## gaseous TaOF3⁻, doublet, anion of: trifluorooxotantalum
ωB97X-D3(BJ) results
Ta Hirshfeld charge: 0.50 e
O Hirshfeld charge: -0.52 e
minimum Hirshfeld charge on a single F atom: -0.34 e
highest net charge on an individual fluorine atom from Hirshfeld population analysis: -0.32 e
Hirshfeld spin density on Ta: 0.88
Hirshfeld spin density on O: 0.02

## gas-phase dissociative ionization e⁻ + Zr(MeCp)Me(OMe) → Zr(MeCp)(OMe) + CH3⁺ + 2 e⁻
B2GP-PLYP-D3(BJ)//ωB97X-D3(BJ) results
remark: not checked against measurements
thermochemical reaction threshold ΔE(0 K): 12.76 eV

## P21/c HfO2 with 6.25% of the cations replaced by Lu, charge-balanced by O vacancies at 1.56% site concentration, epitaxially strained to the (001) plane of the polar phase at 0% biaxial strain, in its own lowest-energy orientation, single Hf30Lu2O63 SQS
r²SCAN+rVV10 results
remark: not checked against measurements
short lattice constant of the pseudocubic cell: 5.029 Å
length of the middle pseudocubic axis: 5.238 Å
longest cell edge in the pseudocubic setting: 5.261 Å

## interstitial F at the coincidence interface of Al-terminated θ-CuAl2(001) with O-terminated α-quartz SiO2(0001), interfacial solute density of one atom per 1.08 nm², 3:5 surface cells in coincidence at 15°, SiO2 side strained by 3.5% and -0.4%
RPBE results
remark: not checked against measurements; an idealized interface, with no sites tried inside the SiO2; the partner has distorted
minimum segregation energy over all sites, referenced to an interstitial site in bulk CuAl2 (negative = attractive): -1.80 eV

## gas-phase ion-pair formation e⁻ + IrCp(C2H4) → IrCp⁻ + C2H4⁺ + e⁻
B2GP-PLYP-D3(BJ)//ωB97X-D3(BJ) results
remark: not checked against measurements
thermochemical reaction threshold ΔE(0 K): 12.27 eV

## a-SiO2 with a surface OH coverage of 4.1 per nm², reaction O-H* + MoOCl4 → O-MoOCl3* + HCl at a full inhibitor layer of trimethoxy(propyl)silane (bound by Si(nPr)(OMe)3 + H* → SiC5H13O2* + CH4O; 2.8 per nm²), less one molecule per cell,, 1.45 nm² surface unit cell
HSE06-D3(BJ)//r²SCAN+rVV10 results
remark: not checked against measurements; one patch of a glass that a learned potential made; the slab has a lower form
apparent activation energy relative to the separated reactants: -0.24 eV
activation energy Ea referenced to the adsorbed state: 0.85 eV
ΔE‡ shift of the TS level by the inhibitor (inhibited − uninhibited, best site on each): 0.17 eV
reaction energy with the products still adsorbed, referenced to the separated reactants: -0.59 eV
reaction energy from the separated reactants to the separated products: 0.02 eV

## Mo in Im-3m, freestanding 0.63 nm (100) film, 4-layer slab
PBEsol on rescaled r²SCAN geometries results
remark: functionals differ widely on its moments
largest local magnetic moment on any atom: 0.00 μ_B

## monoclinic HfO2, defect pair of an aluminum-for-hafnium substitution and fluorine at an interstitial site, charge -2, on the O site with 3 Hf at 2.04 to 2.14 Å, atom: F with 3 Hf at 2.14 to 2.49 Å, 7 O at 2.37 to 2.75 Å and 1 Al at 2.68 Å, part of the defect
r²SCAN ΔSCF results
remark: such values missed their lab check, which had only other elements
F 1s binding energy minus that of fluorine substituting for oxygen in charge state +1: -2.03 eV
initial-state component of the F 1s XPS chemical shift, referenced to fluorine substituting for oxygen in the +1 charge state: -1.90 eV
final-state component of the F 1s CLS (vs. F_O with q = +1): -0.13 eV

## aqueous conversion of [ZrF3(H2O)5]⁺ (distorted square antiprismatic, singlet) to [ZrF3(H2O)3]⁺ (octahedral, singlet), stoichiometry completed with H₂O(l)
LC-ωPBE-D3(BJ)/SMD//B3LYP-D4 with no outer waters results
remark: not checked against measurements
standard Gibbs energy change (ΔG°, 25 °C): -23.7 kJ mol⁻¹

## InGaZnO4 quenched into the amorphous state at 3 K ps⁻¹, O atom (neighbours Ga at 1.82 Å (which has 4 O), Ga at 1.85 Å (3 O), Zn at 2.03 Å (5 O); 3.08 Å from the defect) at an O vacancy (charge +1; the missing O was bonded to 1 In, 1 Ga and 1 Zn; nearest metals Ga at 1.9 Å, In at 2.1 Å, Zn at 2.2 Å, Ga at 3.6 Å and Ga at 3.7 Å)
r²SCAN results
remark: a learned potential made the glass; this form is never the stable one in HSE06
s-projected atomic spin population (PAW sphere): 0.005 electrons
α minus β p-electron population in the atom's PAW sphere: 0.047 electrons

## HfZrO4 in Pc, diffusion of interstitial hydrogen, an ordered alloy, path: the lowest for long-range travel along one line, charge -1
HSE06 results
remark: a rival form or path lies close; not checked against measurements
migration volume (positive if pressure raises the barrier): -1.7 Å³
biaxial strain sensitivity of the activation energy for migration, (001) plane, tension positive: 112 meV/%
strain sensitivity of the diffusion (migration) barrier, ∂Em/∂ε, uniaxial stress along [100], tension positive: -11 meV/%

## 3C-SiC, zirconium-for-carbon substitution, using elemental reference phases for the atomic chemical potentials
rev-vdW-DF2 with HSE06 band edges results
remark: not converged with the cell's size; not checked against measurements
defect formation energy at mid-gap: 8.00 eV
q minimizing the formation energy E_f(q) at EF = Eg/2 above the VBM: 2 e

## gaseous GaHEt⁺, singlet, cation of: ethylhydridogallium
ωB97X-D3(BJ) results
E_ZPE: 1.967 eV

## gas-phase ion-pair formation e⁻ + BCl2(OEt) → BCl(OEt)⁺ + Cl⁻ + e⁻
r²SCAN-D4//ωB97X-D3(BJ) results
remark: not checked against measurements
thermochemical reaction threshold ΔE(0 K): 8.00 eV

## the gas-phase dissociation BI2 → BI + I
r²SCAN-D4//ωB97X-D3(BJ) results
remark: not checked against measurements
ΔE_diss(0 K): 2.54 eV

## F⁺ + Al + 2e⁻ channel in the electron ionization of gas-phase AlF
B2GP-PLYP-D3(BJ)//ωB97X-D3(BJ) results
remark: not checked against measurements
thermochemical reaction threshold ΔE(0 K): 24.26 eV